First-principles data

GGA-PBEsol gives HfW2N3 (P-3m1) a density ρ of 15.62 g/cm³, an average nearest-neighbor distance of 2.161 Å, a lattice constant a of 3.053 Å, a length of lattice vector c of 7.746 Å and a mean W-site bond distance (CN = 6) of 2.187 Å.
vdW-DF-cx gives NbMoN2 (P-3m1) (remark: doubtful: it includes the strain energy of another functional's geometry) a formation enthalpy of -0.9 eV atom⁻¹.
r²SCAN gives Ga2 Sc1 Zr1 (Pmmm) ((001) biaxial strain, ε = +1%) a calculated band gap Eg of 0.0 eV.
GGA-PBE gives C1 Cr3 Mo3 N5 (P3m1) a volume of 10 Å^3/atom.